First-principles data

crystal	symmetry	case	theory	remark	axial ⁹¹Zr hyperfine coupling b (A∥ = a + 2b) [MHz]
monoclinic ZrO2	P21/c	Nb on Zr's site next to a vacancy of O, charge 0, spin 1/2, on the O site with 4 Zr at a mean 2.21 Å, about C1 symmetry, nucleus: Zr with 6 O at 2.04 to 2.25 Å, 3.46 Å from the atom with the most spin	HSE	hardly checked against measurements for such a metal; the isotropic part lacks core polarization	-0.92
ordered Hf0.5Zr0.5O2	Pc, No. 7	substitutional La impurity at the Hf site neighboring interstitial H, polar orthorhombic phase, Hf and Zr in alternate (001) planes, charge -1, spin 1/2, about C1 symmetry, nucleus: Zr with 7 O at 2.07 to 2.30 Å, with the most spin	r²SCAN on HSE06 geometries	hardly checked against measurements for such a metal; this charge is never the stable one; the orbital term is left out, and may be large; the isotropic part lacks core polarization; in a test radical the isotropic part was over 25% off the all-electron value	-14.6